H-covered GaN(0001) with a 2×2 N-adatom reconstruction, reaction GaCH3(g) → GaCH3* (adsorption of a growth species), 1.05 nm² surface cell / r²SCAN+rVV10 (remark: not checked against measurements; a bond of the slab itself opens) / energy change on adsorption ΔE -2.53 eV
amorphous InGaO_x (In/Ga = 1/5), O atom (bonded to 3 In and 1 Ga; 2.87 Å from the defect) at an O vacancy (charge 0; the missing O was bonded to 2 In and 2 Ga; nearest metals In at 2.0 Å, In at 2.0 Å, Ga at 2.1 Å, Ga at 2.5 Å and Ga at 3.1 Å) / DFT-r2SCAN (remark: not checked against measurements; a learned potential made the glass; with the core hole its sign may differ) / O 1s binding energy shift without final-state effects, relative to the O average in the defect-free film -0.20 eV / O 1s binding energy shift without final-state effects, relative to the same atom in the absence of the defect -0.11 eV
IrF₃* → IrF₂* + F* on Ir(111) / optB88-vdW//rev-vdW-DF2 (remark: the same calculation in rev-vdW-DF2 missed its lab check) / activation energy from the adsorbed reactant 0.57 eV
reaction BH₂F(g) → BHF(g) + H(g) / B2GP-PLYP-D3(BJ)//ωB97X-D3(BJ) (remark: not checked against measurements) / 0 K bond dissociation energy 4.38 eV
surface-bound CHCHCHC on silicon-terminated CoSi₂(111) / optB88-vdW//rev-vdW-DF2 (remark: the same calculation in rev-vdW-DF2 missed its lab check) / formation energy (reference species: CH₄(g), H₂(g)) 5.06 eV
reaction Ru(tmm)* → Ru* + tmm* on Ru(0001), tmm: trimethylenemethane / harmonic transition-state theory on RPBE//rev-vdW-DF2 / log10 of the forward rate constant in s⁻¹ at 200 °C 7.7 / log10 of the forward rate constant in s⁻¹ at 300 °C 8.6 / log10 of the forward rate constant in s⁻¹ at 400 °C 9.2 / log10 of the reverse rate coefficient in s⁻¹ per surface site at 300 °C, for unit coverages of the reacting species 5.5
pseudomorphic Nb on Ti(0001) / r²SCAN+rVV10 (remark: this method missed its lab check on wetting; the slab's magnetism may be an artefact) / energy change per atom on transferring metal from its unstrained bulk to monolayer 1 (negative when it wets) 0.33 eV / energy change per atom on transferring metal from its unstrained bulk to monolayer 2 0.10 eV / energy change per atom on transferring metal from its unstrained bulk to monolayer 3 0.12 eV / surface energy change Δγ at 1 ML, with the film metal referenced to its bulk 0.71 J/m² / per-atom atomization energy of the first adsorbed monolayer, to free atoms and the bare substrate 6.43 eV / ΔE_bury per atom (first ML beneath one substrate layer) -0.15 eV
Σ41 (338)[1-10] symmetric tilt grain boundary in bcc Mo / DFT-r2SCAN (remark: this method missed its lab check) / EGB 1.901 J/m² / V_exc per unit area 0.26 Å
the aqueous cleavage of the Si-O bond of SiF2-O in the ring SiF2O(SiH2O)2 (a cluster model of strained SiO2) by HF2⁻, 3 further explicit waters, etchant at 1 mol/L, associative path / r²SCAN-D4/SMD//B3LYP-D4 (remark: this method missed its lab check; the change with temperature is unreliable) / lg(k/s⁻¹) per bond from Eyring theory at 80 °C and c(etchant) = 1 mol/L 9.0
Cl⁺ fragment ion production via e⁻ + GaCl₂I → GaClI + Cl⁺ + 2e⁻ in the gas phase / B2GP-PLYP-D3(BJ)//ωB97X-D3(BJ) (remark: not checked against measurements) / 0 K thermochemical threshold energy 16.89 eV
amorphous InGaZnO₄ with a low mass density of 5.53 g cm⁻³, In atom (with a share of the trapped electrons; neighbours O at 2.18, 2.19, 2.20 and 2.22 Å; nearest metal In at 2.85 Å; 2.13 Å from the defect) at an O vacancy holding one H (charge -1; as H on metal; the missing O was bonded to 2 In and 1 Ga; nearest metals In at 1.9 Å, Ga at 1.9 Å, In at 2.1 Å, Zn at 3.9 Å and Zn at 3.9 Å) / DFT-r2SCAN (remark: not checked against measurements; a learned potential made the glass; metals trap two of the electrons, and in HSE06 such forms are almost never as stable as charge +1; without the cell's charged background, about 0.2 eV higher per unit of positive charge; with the core hole its sign may differ) / In 1s binding energy shift without final-state effects, relative to the In average in the defect-free film 0.08 eV / In 1s binding energy shift without final-state effects, relative to the same atom in the absence of the defect 0.13 eV
rutile TiO₂ in P4₂/mnm, #136, As_Ti / DFT-r2SCAN / no. of unpaired electrons for defect charge +1 0.0 / no. of unpaired electrons for defect charge 0 1
β-Ga2O3 in C2/m, Hf on Ga's site, octahedral Ga site, charge +1, no free-carrier scattering, 1e20 defects/cm³ / r²SCAN + T-matrix and Boltzmann transport (remark: this method missed its lab check on dopants that give free carriers; the longest shear waves are probably too slow) / average phonon-defect scattering rate at 1 THz due to the mass difference only 0.23 ns⁻¹
formation of MoO(NH)* and O* from MoO₂(NH)* on the Mo/N-terminated β-Mo₂N(001) slab / optB88-vdW//rev-vdW-DF2 (remark: the same calculation in rev-vdW-DF2 missed its lab check; the saddle has no imaginary mode on a rigid slab) / activation energy from the adsorbed reactant 0.91 eV
tetragonal P42/nmc phase of Hf₀.₅Zr₀.₅O₂ with Al (6.25% of cation sites) and Y (6.25% of cation sites), charge-balanced by vacancies on 3.12% of the O sublattice, fully relaxed Hf₁₄Zr₁₄Al₂Y₂O₆₂ supercell, one special quasi-random structure / r²SCAN+rVV10 (remark: the tetragonal cell is distorted, and is tetragonal only on average) / V per cation 33.39 Å³
a-SiO₂ (4.1 OH/nm²), reaction O-[C3H9Si]* + HfCl4 → O-HfCl3* + [C3H9Si]Cl at a full inhibitor layer of (dimethylamino)trimethylsilane (bound by SiMe3(NMe2) + H* → SiC3H9* + C2H7N; 2.8 per nm²), less one molecule per cell,, 1.45 nm² supercell / ωB97M-V//r²SCAN+rVV10 (remark: not checked against measurements; one patch of a glass that a learned potential made; the slab has a lower form) / ETS relative to the separated reactants 0.38 eV / ΔE‡ (from the adsorbed state) 1.42 eV / reaction energy from the separated reactants to the adsorbed products -0.96 eV / overall energy change of reaction from isolated reactants to isolated products -0.30 eV
MoO₂Cl₂ adsorbed on the clean AlN(101̄0) surface, coverage 1.08 per nm², reacted: split into MoO2Cl (on Al and N) and Cl (on Al), 1 Mo-Cl bond opened / ωB97M-V//r²SCAN+rVV10 (remark: not checked against measurements; other products may be lower) / ΔE_ads, reactive, from the gas phase (exothermic < 0) -4.84 eV
gaseous Ni(CO)2, name: dicarbonylnickel / ωB97M-V//ωB97X-D3(BJ) / cation relaxation energy (E_relaxed − E_neutral geometry) -0.50 eV / E(anion, optimized) − E(anion, neutral geometry) -0.17 eV
clean TiN(100) surface, reaction [CH3S]* + Ru(tmm)(CO)3 → [CH3S]Ru(tmm)(CO)2* + CO (Ru(tmm)(CO)3 = tricarbonyl(trimethylenemethane)ruthenium) at a full inhibitor layer of methanethiol (bound by MeSH → CH3S* + ½ H2; 6.2 per nm²), 1.78 nm² supercell / optB88-vdW//r²SCAN+rVV10 (remark: not checked against measurements) / overall energy change of reaction from isolated reactants to isolated products 0.96 eV
β-Si3N4(0001) with 6.0 OH and 6.0 NH per nm², after replacing 2.0 OH per nm² by Cl, reaction OH(surface) + HCl(g) → Cl(surface) + H2O(g), 1.50 nm² cell / RPBE//r²SCAN+rVV10 (remark: not checked against measurements; the starting surface has a lower form) / average reaction energy from zero to this coverage 0.24 eV / average ΔE of reaction over the coverage range from 0.7 per nm² to the present coverage 0.21 eV
amorphous In-Ga-Zn oxide (In:Ga:Zn = 5:1:3), O atom (bonded to 2 In and 2 Zn; 3.68 Å from the defect) at an O vacancy (charge 0; the missing O was bonded to 1 Ga and 2 Zn; nearest metals Ga at 1.6 Å, Zn at 1.7 Å, Zn at 1.8 Å, In at 3.0 Å and Ga at 3.4 Å) / HSE06 on r²SCAN geometries (remark: such values missed their lab check; a learned potential made the glass; the sign means little, as η is near 1) / ¹⁷O NMR quadrupolar coupling parameter C_Q -3.95 MHz
amorphous In-Zn oxide (In:Zn = 1:2), O atom (bonded to 1 In and 3 Zn; 3.25 Å from the defect) at an O vacancy holding two H (charge +2; as one H on metal and a hydroxyl; the missing O was bonded to 2 In and 2 Zn; nearest metals Zn at 2.0 Å, In at 2.1 Å, In at 2.6 Å, Zn at 3.0 Å and Zn at 3.0 Å) / HSE06 on r²SCAN geometries (remark: such values missed their lab check; a learned potential made the glass; the sign means little, as η is near 1) / ¹⁷O NMR quadrupolar coupling parameter C_Q -2.15 MHz
4H-SiC, Fᵢ-N_C associate, 4H polytype, charge +1, spin 1/2, on the quasi-cubic site of C, about Cs symmetry, nucleus: Si with 4 C at 1.87 to 1.91 Å, 2.44 Å from the atom with the most spin / PBEsol on HSE06 geometries (remark: this charge is never the stable one; the isotropic part lacks core polarization) / isotropic HFCC of ²⁹Si -16.7 MHz / A_dip(²⁹Si) (A∥ = A_iso + 2A_dip) 0.01 MHz
gas-phase reaction SeHBr → SeH + Br / ωB97M(2)//PBE0-D3(BJ) / enthalpy of bond dissociation at 298 K 206.5 kJ mol⁻¹